Simulation summary

clean (111) surface of copper, full inhibitor layer of 3-hexyne (bound by hexyne → C6H9* + ½ H2), inhibitor coverage 2.7 nm⁻² (molecules), 1.48 nm² cell; r2SCAN+rVV10 (remark: this method missed its lab check on layers' densities and losses); mean reaction energy per molecule: -0.81 eV; reaction energy of putting back the most weakly held molecule: -0.57 eV
amorphous InGaZnO4 capped with amorphous SiO2 (model no. 2), O atom (bonded to 1 H at 1.00 Å, 1 Zn at 1.87 Å and 1 In at 2.03 Å; bonded to the added H; 5.1 Å into the amorphous InGaZnO4 from the interface) at W on Ga's site with added H (charge +4; 5.9 Å into the amorphous InGaZnO4 from the interface) in a stack; HSE06 ΔSCF (remark: atoms' shifts narrowly missed their lab check; one small model of the interface; includes a wider rearrangement of the stack); core-level O 1s binding-energy shift (relative to the same atom without the defect): 2.12 eV
corundum-type gallium sesquioxide, As dopant on an O site (AsO), q = -1, defect density 1×10²⁰ cm⁻³, without phonon-carrier scattering; r2SCAN + T-matrix and Boltzmann transport (remark: this method missed its lab check on dopants that give free carriers; the defect's scattering is probably a little low); mean phonon-defect scattering rate from the force-constant change alone (1.5 THz): 19 ns⁻¹; mean phonon-defect scattering rate from the force-constant change alone (2 THz): 160 ns⁻¹; mean phonon-defect scattering rate from the force-constant change alone (3 THz): 190 ns⁻¹; mean phonon-defect scattering rate from the force-constant change alone (4 THz): 150 ns⁻¹; mean phonon-defect scattering rate from the force-constant change alone (6 THz): 140 ns⁻¹; mean phonon-defect scattering rate from the force-constant change alone (8 THz): 180 ns⁻¹
elementary step *Al(acac)I → *AlI + *acac over Al/Co-terminated CoAl(110), acac: acetylacetonate; harmonic transition-state theory on optB88-vdW//rev-vdW-DF2 (remark: the same calculation in rev-vdW-DF2 missed its lab check on barriers; a pose with a barely broken bond is lower; the saddle has no imaginary mode on a rigid slab; DFT didn't follow the whole path); log10 of the forward rate constant in s⁻¹ (200 °C): 0.3; log10 of the forward rate constant in s⁻¹ (300 °C): 2.1; log10 of the forward rate constant in s⁻¹ (400 °C): 3.4
gas-phase dissociative electron attachment e⁻ + Mg(NH2)(OiPr) → Mg(OiPr) + NH2⁻; CCSD(T)//ωB97X-D3(BJ) (remark: not checked against measurements); thermochemical threshold energy at 0 K: 2.85 eV
MgCl2(10-14), reaction Mg* + 2 Cl* + 2 H(Me2amd)(g) → Mg vacancy + Mg(Me2amd)2(g) + 2 HCl(g) (Me2amd = N,N'-dimethylacetamidinate) at a top Mg atom (originally bonded to 5 Cl), 1.56 nm² cell; HSE06-D3(BJ)//r2SCAN+rVV10 (remark: r2SCAN+rVV10 missed its lab check on which materials etch); overall reaction energy per atom removed: 4.08 eV
aqueous conversion of [Fe(C3H2O4)(H2O)4]⁺ (octahedral, sextet, ligand bound by 2 carboxyl O) to [Fe(C3H3O4)(OH)(H2O)3]⁺ (octahedral, sextet, ligand bound by 2 carboxyl O, protonated at carboxyl O), balanced by liquid water; ligand, in any protonation state: malonate; r2SCAN-D4/SMD//B3LYP-D4 with no outer waters (remark: not checked against measurements); standard Gibbs energy change at 25 °C: 19.1 kJ/mol
amorphous SiO2 bearing 4.1 OH groups per square nanometer, N atom (in a molecule with no bond to the surface; bonded to 2 C and Si) of intact adsorbed SiH(NMe2)3, adsorbed at a surface density of 0.69 × 10¹⁴ per cm²; HSE06 ΔSCF on r2SCAN+rVV10 geometries (remark: its lab check passed, but had no case like this; one small patch, and a learned potential made the glass; the surface is metastable, as it has a lower form); core-level N 1s binding energy (from the vacuum level of the adsorbate-free surface, calibrated to one measured line): 404.02 eV
atomic Cl adsorbed on β-Si3N4(0001) with 6.0 Cl and 6.0 NH per nm², coverage 0.67 per nm²; RPBE-D3//r2SCAN+rVV10 (remark: not checked against measurements); adsorption energy (negative if bound): -0.30 eV; adsorption energy (against half a free Cl2 molecule): 0.99 eV
amorphous 4:2:3 indium-gallium-zinc oxide, O atom (bonded to 1 In and 2 Ga at 1.85 to 2.21 Å), defect-free, melt-quenched sample 2; r²SCAN (remark: such values missed their lab check; a learned potential made the glass); quadrupole coupling C_Q of ¹⁷O: 4.72 MHz; field-gradient asymmetry η: 0.47
amorphous HfO2 surface bearing 6.7 OH groups per nm², reaction RuCp2 → Ru(C5H5)* + C5H5* (RuCp2 = bis(cyclopentadienyl)ruthenium), A = 1.19 nm² per cell; r2SCAN+rVV10 (remark: this method missed its lab check on barriers; a higher saddle may lie on the way; a lower path may exist; crowded by its periodic images; one patch of a glass that a learned potential made; the saddle covers only part of the step; the saddle may be that of another motion); activation barrier (from the adsorbed state): 2.75 eV; transition-state energy (relative to the separated reactants): 1.67 eV
amorphous 3:1:2 indium-gallium-zinc oxide, Ga atom (bonded to 5 O; 2.40 Å from the defect) at an O vacancy (charge +2; the missing O was bonded to 2 In and 1 Ga; nearest metals Ga at 2.4 Å, In at 2.6 Å, Ga at 3.2 Å, In at 3.3 Å and Zn at 3.4 Å); LAK on r2SCAN geometries (remark: such values missed their lab check; a learned potential made the glass); quadrupole coupling C_Q of ⁷¹Ga: -14.7 MHz
Ar–Rh pair (neutral atoms, isolated), zero of energy at infinitely separated atoms, lowest electronic state obtained; scalar-relativistic LDA (remark: not checked against measurements); interaction energy (0.6 Å apart): 832.2 eV; interaction energy (0.7 Å apart): 501.4 eV; interaction energy (0.8 Å apart): 296.9 eV; interaction energy (0.9 Å apart): 177.2 eV; interaction energy (1 Å apart): 108.7 eV; interaction energy (1.1 Å apart): 68.50 eV
Zn and Ti co-doped wurtzite GaN (8.33% and 8.33% of cation sites, respectively), (0001) film, +2% biaxial strain, one Ga40Zn4Ti4N48 SQS, single-domain; r2SCAN+rVV10; clamped-ion piezoelectric constant e33: -0.87 C/m²; internal-strain part of the piezoelectric constant e33: 2.12 C/m²; clamped-ion elastic constant C33: 410 GPa
reaction InH2I(g) → InH2(g) + I(g); ωB97M-V//ωB97X-D3(BJ) (remark: not checked against measurements); bond dissociation energy at 0 K: 3.00 eV
amorphous In-Ga-Zn oxide (In:Ga:Zn = 1:3:2), O atom (bonded to 1 In, 1 Ga and 1 Zn; 3.56 Å from the defect) at interstitial H (charge +1; as a hydroxyl; nearest metals Zn at 2.5 Å, In at 2.7 Å, Zn at 2.8 Å, Ga at 3.0 Å and Zn at 3.0 Å); r²SCAN (remark: not checked against measurements; a learned potential made the glass; without the cell's charged background, about 0.2 eV higher per unit of positive charge; with the core hole its sign may differ); initial-state O 1s binding-energy shift (relative to its element's mean in the defect-free film): 0.06 eV; initial-state O 1s binding-energy shift (relative to the same atom without the defect): 0.12 eV
an isolated pair of neutral V and As atoms, lowest electronic state found, relative to the separate atoms; scalar-relativistic LDA (remark: not checked against measurements); interaction energy (0.6 Å apart): 690.9 eV; interaction energy (0.7 Å apart): 414.4 eV; interaction energy (0.8 Å apart): 259.4 eV; interaction energy (0.9 Å apart): 163.1 eV; interaction energy (1 Å apart): 102.4 eV; interaction energy (1.1 Å apart): 63.88 eV
gas-phase dissociation GeMeI⁻ → GeMe + I⁻; ωB97M-V//ωB97X-D3(BJ) (remark: not checked against measurements); dissociation energy at 0 K: 1.14 eV
2-atom Pd cluster on Ru(0001), with a full layer of H in fcc hollows, lowest-energy motif found, surface reactions not excluded; r2SCAN+rVV10 (remark: it reacts with the surface, and a lower structure may well be missing); shortest Pd-Pd distance within the cluster: 2.68 Å; shortest distance to a surface H atom: 1.73 Å; net Bader charge on the cluster: 0.13 e; net Hirshfeld spin moment on the cluster: 0.0 μB; adhesion energy against the free cluster frozen in this shape (positive if bound): 6.12 eV
lutetium-doped wurtzite AlN (41.7% of cation sites), fully relaxed, single Al28Lu20N48 SQS; r2SCAN+rVV10; longitudinal sound speed along c at open circuit: 6.03 km/s
SiClI* dissociation to SiCl* + I* over Si-terminated TiSi(210) (lattice constants b < c < a); harmonic transition-state theory on optB88-vdW//rev-vdW-DF2 (remark: the same calculation in rev-vdW-DF2 missed its lab check on barriers); log10 of the forward rate constant in s⁻¹ (200 °C): 11.7; log10 of the forward rate constant in s⁻¹ (300 °C): 11.8; log10 of the forward rate constant in s⁻¹ (400 °C): 11.9; log10 of the backward rate constant in s⁻¹ (300 °C, per site at unit coverages): 12.6
K–Sn pair (neutral atoms, isolated), zero of energy at infinitely separated atoms, lowest electronic state obtained; scalar-relativistic PBE0 (remark: not checked against measurements); interaction energy (0.6 Å apart): 990.5 eV; interaction energy (0.7 Å apart): 583.5 eV; interaction energy (0.8 Å apart): 359.6 eV; interaction energy (0.9 Å apart): 233.6 eV; interaction energy (1 Å apart): 157.4 eV; interaction energy (1.1 Å apart): 108.3 eV
the reaction RhCl(PF3)2* + SiCl3* → Rh(PF3)2* + SiCl4* on Si-terminated MnP-type RhSi(011) (axes b < a < c); optB88-vdW//rev-vdW-DF2 (remark: this method puts whole depositions too far uphill); reaction energy (each species adsorbed separately): 0.76 eV
bromine transfer from adsorbed SiHBr3 to the Si-terminated (10-11) surface of hexagonal MoSi2 to form adsorbed SiHBr2; rev-vdW-DF2 (remark: the saddle is mainly another motion than the bond's breaking; further bonds break past the saddle); Si-Br distance in the transition state (breaking bond): 2.25 Å; magnitude of the transition state's imaginary frequency (rigid slab): 127 cm-1; net Bader charge on the adsorbate in the transition state: -0.12 e; zero-point correction to the forward barrier: -0.06 eV